Calculated properties

## Mn3HgSe3Te (P3m1, #156)
PBEsol results
remark: not the ground state; without LO-TO splitting
maximum zone-center phonon frequency (no LO-TO splitting): 210 1/cm

## Sn2Ag3Pd3 (P-6m2, #187)
SevenNet-l3i5 (machine-learned potential) results
remark: without LO-TO splitting
maximum zone-center phonon frequency (no LO-TO splitting): 170 1/cm

## MgBeGe2As4 (I-42m, #121)
PET-OMAD-S (machine-learned potential) results
remark: without LO-TO splitting
maximum zone-center phonon frequency (no LO-TO splitting): 514 1/cm

## Ga3TeSe2 (Cm, #8), (001) plane strained biaxially by +1%, remaining dimensions unchanged
rVV10 results
remark: without LO-TO splitting
maximum zone-center phonon frequency (no LO-TO splitting): 275 1/cm

## BiSb3S4Te2 (Cm, #8)
MACE-MPA-0+D3(BJ) (machine-learned potential) results
remark: without LO-TO splitting
maximum zone-center phonon frequency (no LO-TO splitting): 254 1/cm

## Al2InNi3 (P4/mmm, #123)
PBEsol results
remark: without LO-TO splitting
maximum zone-center phonon frequency (no LO-TO splitting): 352 1/cm

## LaIrGe3 (I4mm)
PET-OMAD-S (machine-learned potential) results
remark: without LO-TO splitting
maximum zone-center phonon frequency (no LO-TO splitting): 251 1/cm

## ScWN3 (Ama2)
r²SCAN results
remark: without LO-TO splitting
maximum zone-center phonon frequency (no LO-TO splitting): 943 1/cm

## Al3CuRu2 (P4/mmm, #123)
r²SCAN results
remark: without LO-TO splitting
maximum zone-center phonon frequency (no LO-TO splitting): 390 1/cm

## ordered In0.4Ga0.4Al0.2As (I-4m2, #119)
PBEsol results
remark: without LO-TO splitting
maximum zone-center phonon frequency (no LO-TO splitting): 358 1/cm

## PbSi2Ge3 (P3m1, #156), same cell size and shape as SnSi2Ge3
PBEsol results
remark: without LO-TO splitting
maximum zone-center phonon frequency (no LO-TO splitting): 382 1/cm

## Ag3Pt2 (Immm, #71)
r²SCAN results
remark: without LO-TO splitting
maximum zone-center phonon frequency (no LO-TO splitting): 170 1/cm